Task: estimate the scalar-relativistic CCSD(T) result for an isolated pair of neutral Os and Ir atoms (lowest electronic state found, head-on collision, by centre-of-mass energy) (remark: not checked against measurements; lacks spin-orbit coupling, which matters here).
Answer: r_min at 1 eV 1.781 Å, r_min at 3 eV 1.723 Å, r_min at 10 eV 1.602 Å, r_min at 30 eV 1.438 Å, r_min at 100 eV 1.218 Å and r_min at 300 eV 1.001 Å

Task: estimate the scalar-relativistic PBE0 result for a neutral Tc atom interacting with a neutral Re atom in vacuum (lowest-energy electronic solution found, head-on encounter, energy as ECM) (remark: not checked against measurements).
Answer: r_min at 300 eV 0.942 Å, r_min at 1000 eV 0.717 Å and r_min at 3000 eV 0.528 Å

Task: estimate the scalar-relativistic r2SCAN result for a neutral Re atom interacting with a neutral Ir atom in vacuum (lowest-energy electronic solution found, head-on encounter, energy as ECM) (remark: not checked against measurements).
Answer: r_min at 300 eV 0.995 Å, r_min at 1000 eV 0.768 Å and r_min at 3000 eV 0.584 Å